First-principles data

Formula & System & Theory & Remark & Result \\
\hline
AlCl3⁻/AlCl3(py) DEA channel (gas phase, intact pyridine as the neutral fragment) & py: pyridine & PBE0-D3(BJ)//ωB97X-D3(BJ) & not checked against measurements & thermochemical reaction threshold ΔE(0 K) 0.32 eV \\
amorphous gallium-zinc oxide (1:2 Ga:Zn) & Zn atom (with a share of the trapped electrons; neighbours O at 1.99, 2.04 and 2.06 Å; nearest metal Ga at 2.57 Å; 1.63 Å from the defect) at an O vacancy (charge 0; the missing O was bonded to 1 Ga and 2 Zn; nearest metals Ga at 1.5 Å, Zn at 1.6 Å, Zn at 2.0 Å, Ga at 3.1 Å and Zn at 3.6 Å) & HSE06 on r2SCAN geometries & such values missed their lab check; a learned potential made the glass; the sign means little, as η is near 1 & ⁶⁷Zn C_Q -9.8 MHz; quadrupolar asymmetry parameter η_Q 0.91 \\
the gas-phase dissociative electron attachment e⁻ + ZrCl3(OSiH3) → ZrCl3⁻ + SiH3O & - & ωB97M-V//ωB97X-D3(BJ) & not checked against measurements; a ground state's spin is unsure & thermochemical reaction threshold ΔE(0 K) 4.23 eV \\
amorphous WO3 with 4.1 OH per nm² (a model of tungsten's native oxide) & reaction C2H3O2* + H* → AcOH at a full inhibitor layer of acetic acid (bound by AcOH + OH* → C2H3O2* + H2O; 3.4 per nm²), 1.46 nm² cell & r2SCAN+rVV10 & this method missed its lab check on layers' densities and losses; a higher saddle may lie on the way; one patch of a glass that a learned potential made & activation barrier 0.80 eV \\
amorphous InGaZnO4 generated with a cooling rate of 270 K/ps & O atom (bonded to 2 In and 1 Zn; 3.05 Å from the defect) at an O vacancy holding two H (charge +2; as one H on metal and a hydroxyl; the missing O was bonded to 3 Zn; nearest metals Zn at 1.8 Å, Zn at 2.2 Å, Zn at 2.5 Å, Zn at 3.2 Å and In at 3.7 Å) & r2SCAN & such values missed their lab check; a learned potential made the glass & C_Q (e²qQ/h) of ¹⁷O 3.95 MHz; quadrupolar asymmetry parameter η_Q 0.62 \\
Al(N(CH3)2)2(iPr-amd) adsorbed on Al/Ni-terminated NiAl(110) & iPr-amd: N,N'-diisopropylacetamidinate & r2SCAN+rVV10//rev-vdW-DF2 & the same calculation in rev-vdW-DF2 missed its lab check & adsorption energy E_ads (negative = bound) -2.17 eV; formation energy ΔE_f with respect to solid aluminum and gaseous CH4, NH3 and H2 7.97 eV \\
CH2NH(ads) → CH2N(ads) + H(ads) on Al3Sc(111) with mixed Al/Sc termination & - & rev-vdW-DF2 & - & nitrogen-hydrogen distance in the activated complex (bond being broken) 1.41 Å; transition-state imaginary-mode wavenumber with immobile slab atoms, sign dropped 1316 cm^-1; net adsorbate charge at the transition state from Bader analysis -1.70 e; ΔZPE‡ (forward) -0.18 eV \\
Si dangling bond back-bonded to two Si and one O near the HfO2/Si(001) interface & 0.6 Å into the Si from interface 2, the lower (001) face of Si against HfO2, total charge 0, reaction: Si• + H2 → Si-H + H & r2SCAN+rVV10 & one path at one site in one model; the released atom ends up bonded, not free; the same calculation in HSE06 missed its lab check & IS energy referenced to the separated reactants, neutral dangling bond and gas-phase H2 0.09 eV; saddle-point energy relative to the neutral dangling bond and H2 at infinite separation 0.77 eV; formation energy of the final state from the neutral dangling bond and gas-phase H2 0.09 eV; reaction energy referenced to isolated reactants, with the products fully separated 1.03 eV \\